Computed values

Calculations on In2AlAs3 (I-4m2) (on the lattice of In2AlP3) with DFT (PBEsol) yield a mean distance to the closest neighbouring atom of 2.460 Å and an average of the 4 shortest interatomic distances from the As site of 2.486 Å.
With DFT (PBEsol), we obtain for Sc4VN5 (R-3m) (+6.75% shear strain between [11-20] and [0001]) a mean distance to the closest neighbouring atom of 2.119 Å, a shortest Sc nearest-neighbour distance of 2.149 Å and a distance from scandium to the furthest atom in its first coordination sphere of 2.281 Å.
Calculations on 24R-carborundum (+3% biaxial strain in the (0001) plane, other dimensions held) with DFT (PBEsol) yield a mean distance to the closest neighbouring atom of 1.903 Å, a shortest Si nearest-neighbour distance of 1.901 Å and a distance from silicon to the furthest atom in its first coordination sphere of 1.934 Å.
With DFT (PBEsol), we obtain for a 2D slab of SnSb2Te4 (+3% biaxial strain in its plane) a mean distance to the closest neighbouring atom of 3.066 Å, an out-of-plane distance between the outermost atoms of 10.68 Å, a shortest Sn nearest-neighbour distance of 3.140 Å and a distance from tin to the furthest atom in its first coordination sphere of 3.140 Å.
Calculations on PbCdSeTe (Amm2) (on the lattice of HgCdSeTe) with DFT (PBEsol) yield a mean distance to the closest neighbouring atom of 2.750 Å and an average of the 5 shortest interatomic distances from the Pb site of 2.863 Å.
With DFT (PBEsol), we obtain for iron digermanide (Fmmm) (+3% shear strain between [100] and [001]) a mean distance to the closest neighbouring atom of 2.479 Å, a shortest Ge nearest-neighbour distance of 2.488 Å and a distance from germanium to the furthest atom in its first coordination sphere of 3.118 Å.
With DFT (PBEsol), we obtain for NbCoCu (Imma) (+1.6% biaxial strain in the (001) plane, other dimensions held) a mean distance to the closest neighbouring atom of 2.525 Å, a shortest Cu nearest-neighbour distance of 2.377 Å and a distance from copper to the furthest atom in its first coordination sphere of 2.404 Å.
Calculations on a 2D slab of germanium(II) selenide (+1.5% biaxial strain in its plane) with DFT (PBEsol) yield a mean distance to the closest neighbouring atom of 2.500 Å, an out-of-plane distance between the outermost atoms of 2.606 Å, a shortest Se nearest-neighbour distance of 2.500 Å and a distance from selenium to the furthest atom in its first coordination sphere of 2.673 Å.
Calculations on a 2D slab of thallium monobromide (+1.6% biaxial strain in its plane) with DFT (PBE) yield a mean distance to the closest neighbouring atom of 3.116 Å, an out-of-plane distance between the outermost atoms of 3.264 Å, a shortest Br nearest-neighbour distance of 3.116 Å and a distance from bromine to the furthest atom in its first coordination sphere of 3.411 Å.
With DFT (PBEsol), we obtain for ordered Ge0.25Si0.75C (Cm) (+3% shear strain between [001] and [010]) a mean distance to the closest neighbouring atom of 1.891 Å, a shortest Si nearest-neighbour distance of 1.873 Å and a distance from silicon to the furthest atom in its first coordination sphere of 1.923 Å.
With DFT (PBEsol), we obtain for LiC (Immm) (+3% biaxial strain in the (010) plane, other dimensions held) a mean distance to the closest neighbouring atom of 1.731 Å, a shortest C nearest-neighbour distance of 1.260 Å and a distance from carbon to the furthest atom in its first coordination sphere of 1.260 Å.
With DFT (PBE), we obtain for GeIn2S2Te2 (Imm2) (on the lattice of GeAs2S2Te2) a mean distance to the closest neighbouring atom of 2.600 Å and an average first-shell bond length around the In site of 2.829 Å.